According to DFT-r2SCAN, the WBeN2(0001) surface (#160) (remark: may be polar) has a surface energy of 2.4 J/m².

At the DFT-r2SCAN level, the BeFe4WTiSi(211) surface (#109) (no spin) (remark: may be polar) shows a surface energy of 3.6 J/m².

At the DFT-r2SCAN level, the RhNiP6(010) surface (#12) shows a surface energy of 1.0 J/m².

According to DFT-r2SCAN, the SnTe3(110) surface (#129) has a surface energy of 0.1 J/m².

At the r2SCAN+rVV10 level, the Sc5Te4Se4(0001) surface (#160) shows a surface energy of 0.6 J/m².

At the DFT-r2SCAN level, the hP12-WB2(10-13) surface shows a surface energy of 2.5 J/m².

According to r2SCAN+rVV10, the CuLi3O3(201) surface (#136) has a surface energy of 1.1 J/m².

According to DFT-r2SCAN, the (010) surface of Ga20Sn5O39Te (Cm) has a surface energy of 1.6 J/m².

At the DFT-r2SCAN level, the W2Bi2O9(110) surface (#60) (remark: perhaps lowered by a distortion) shows a surface energy of 0.6 J/m².

According to DFT-r2SCAN, the TiB(0001) surface (#194) has a surface energy of 2.2 J/m².

At the r2SCAN+rVV10 level, the K3SbSe3(201) surface (#198) shows a surface energy of 0.3 J/m².

According to r2SCAN+rVV10, the (01-13) surface of KSc2AsS2 (P-3m1) has a surface energy of 0.7 J/m².

According to DFT-r2SCAN, the Na2SiS3(310) surface (#36) (remark: perhaps lowered by a distortion) has a surface energy of 0.3 J/m².

At the DFT-r2SCAN level, the (101) surface of CuHg2GaS4 (I-4) shows a surface energy of 0.5 J/m².

At the DFT-r2SCAN level, the RuTi2Mg2(001) surface (#139) shows a surface energy of 0.7 J/m².

According to r2SCAN+rVV10, the PdP4F12(100) surface (#217) has a surface energy of 0.1 J/m².

At the r2SCAN+rVV10 level, the ZnTiSb2(116) surface (#122) (remark: may be polar) shows a surface energy of 0.3 J/m².

At the DFT-r2SCAN level, the Al2Ga2TcRe3Si4(110) surface (#99) shows a surface energy of 2.8 J/m².

At the DFT-r2SCAN level, the (001) surface of KRh4Zn2As2 (P4/mmm) shows a surface energy of 0.4 J/m².

According to DFT-r2SCAN, the (001) surface of ScNi3 (P41212) has a surface energy of 2.1 J/m².

According to DFT-r2SCAN, the (11-20) surface of Ga12Al11ReN24 (R3) (remark: may be polar) has a surface energy of 1.9 J/m².

At the DFT-r2SCAN level, the ReK2O4(001) surface (#139) shows a surface energy of 0.2 J/m².

At the DFT-r2SCAN level, the Al2RhLi(10-11) surface (#166) shows a surface energy of 1.3 J/m².

At the DFT-r2SCAN level, the GaCuTiGe(111) surface (#47) shows a surface energy of 1.1 J/m².